First-principles data

Formula  Symmetry  Case  Functional  Remark  γ_surf [J m-2]
marcasite-type osmium diphosphide (010)  Pnnm  d_slab = 11.8 Å  r²SCAN  -  2.01
ThRhSi3  I4mm  (100) surface, 8.5 Å film  GGA-PBEsol  -  1.46
FeNi (010)  Cmmm  d_slab = 5.4 Å  GGA-PBE  -  2.28
NiCoSi2 (010)  Pmc21  d_slab = 17.5 Å  r²SCAN  doubtful: it includes the strain energy of another functional's geometry  3.19